| Formula | Space group | Case | Theory | Remark | Result | measured |
|---|---|---|---|---|---|---|
| orthorhombic WBaO4 | Cmc2_1 | - | DFT-r2SCAN | - | density 7.40 g/cm3; energy above the lowest-energy combination of other phases 107 meV/atom; E_coh 6.33 eV atom⁻¹ | WBaO4 (tetragonal, I41/a): density 6.4 g/cm³ |
| hexagonal BaNaSb | P6_3/mmc | - | HSEsol | - | mean atomic volume 33.9 Å^3/atom | - |
| TlAgF6 | P42/m | - | DFT-r2SCAN | - | net spin moment 0.00 μB/atom | - |
| orthorhombic Lu2Ba3O6 | Pmmn | - | DFT-r2SCAN | - | net spin moment 0.00 μB/atom | - |
| rhombohedral Pb2Tl3Pd3Cs2 | R-3m | - | DFT-r2SCAN | - | formation energy -0.26 eV atom⁻¹ | - |
| orthorhombic ReNaH8 | Amm2 | - | DFT-r2SCAN | - | net spin moment 0.00 μB/atom | - |
| LuTaIr2 | I4/mmm | no spin | DFT-r2SCAN | - | mean atomic volume 17.1 Å^3/atom | - |
| hexagonal CaBa5 | P6_3/mmc | - | DFT-r2SCAN | - | largest local moment 0.13 Bohr magnetons; μ_0M_s 0.01 T; spin polarization ratio at the Fermi energy (absolute value) 32 % | - |
| wolframite-type MoMnO4 | - | - | r²SCAN+U | - | largest local moment 4.11 Bohr magnetons; μ_0M_s 0.00 T; energy of the lowest non-ferromagnetic order relative to the ferromagnetic state -6 meV per magnetic atom | - |
| KCrS2 | R-3m | start: r²SCAN | G0W0@r²SCAN | - | G0W0 quasiparticle band gap (r2SCAN starting point) 2.76 eV; minimum spin-conserving direct band gap (r2SCAN+G0W0) 2.86 eV; spin splitting of the conduction band edge (r2SCAN+G0W0) 0.18 eV; spin splitting ΔE_VBM (G₀W₀/r²SCAN) 0.51 eV | - |
| monoclinic Mn3KO6 | P2_1/m | - | DFT-r2SCAN | - | formation energy -2.01 eV atom⁻¹ | - |
| Pt5InAs | P4/mmm | - | DFT-r2SCAN | - | net spin moment 0.00 μB/atom | - |
| monoclinic MoLiO2 | C2/m | - | r²SCAN+U | - | modulus of elasticity in shear 45 GPa; Young modulus 118 GPa | - |
| monoclinic ThCa2Br6 | P2_1/m | - | r²SCAN+rVV10 | - | mean atomic volume 31.9 Å^3/atom | - |
| tetragonal Rb4OBr2 | I4/mmm | - | G0W0@HSE06 | - | lowest direct HSE06+G0W0 bandgap 2.98 eV; difference between the lowest direct and fundamental band gaps (E_dir − E_g) from G₀W₀ on top of HSE06 0.00 eV | - |
| α-Fe2O3 | R-3c | - | DFT-r2SCAN | - | largest local moment 3.93 Bohr magnetons; μ_0M_s 2.26 T | ordered moment 5 μB (α, corundum, for Fe), saturation magnetisation 0.00314 T (α (hematite, corundum type), weak moment of canted antiferromagnet) |
| tetragonal InCo2ZnSe4 | P-42m | - | DFT-r2SCAN | - | formation energy -0.50 eV atom⁻¹ | - |
| rhombohedral CaTlI3 | R3c | - | DFT-HSE06 | - | computed electronic band gap 4.39 eV | - |
| PbOs2O6 | R-3m | - | DFT-r2SCAN | - | density 10.06 g/cm3; energy above the lowest-energy combination of other phases -20 meV/atom; E_coh 5.22 eV atom⁻¹ | - |
| tetragonal WTl4O5 | I4 | - | DFT-r2SCAN | - | formation energy -1.44 eV atom⁻¹ | - |
| hexagonal VMgTlO4 | P6_3 | - | DFT-HSE06 | - | computed electronic band gap 4.95 eV | - |
| Ba2EuMoO6 | Fm-3m | - | DFT-r2SCAN | - | mean atomic volume 15.4 Å^3/atom | - |
| orthorhombic CuKS | Pnma | - | r²SCAN+rVV10 | - | formation energy -0.82 eV atom⁻¹ | - |
| Cu5ScSe4 | I-4 | - | r²SCAN+rVV10 | - | modulus of elasticity in shear 25 GPa; Young modulus 66 GPa | - |
| hexagonal Ni2Li7N3 | P6/mmm | - | DFT-r2SCAN | - | mean atomic volume 10.8 Å^3/atom | - |
| rhombohedral ordered UAs0.5P0.5 | R-3m | - | DFT-r2SCAN | - | energy released upon reaction with solid Fe 0.00 eV atom⁻¹; first-step mass gain due to Fe uptake 0.0 % | - |
| tetragonal NiMo | P4/mmm | - | DFT-r2SCAN | - | net spin moment 0.00 μB/atom | - |
| monoclinic La3C4N8Br | P2_1/m | - | r²SCAN+rVV10 | - | density 4.42 g/cm3; energy above the lowest-energy combination of other phases -1 meV/atom; E_coh 6.29 eV atom⁻¹ | - |
| cubic Al4Ni3Sc3 | Im-3m | - | DFT-r2SCAN | - | net spin moment 0.00 μB/atom | - |
| trigonal AlYTeO6 | P312 | - | DFT-HSE06 | - | net spin moment 0.00 μB/atom | - |
| CrF4 | P42/mnm | - | DFT-PBE | - | density 2.60 g/cm3; energy above the lowest-energy combination of other phases 6 meV/atom; E_coh 4.17 eV atom⁻¹ | CrF4 (amorphous): density 2.89 g/cm³ |
| orthorhombic MnLi3O4 | Pmn2_1 | - | r²SCAN+U | the magnetic order is undecided | largest local moment 1.58 Bohr magnetons; μ_0M_s 0.28 T; energy of the lowest non-ferromagnetic order relative to the ferromagnetic state 0.0 meV per magnetic atom | - |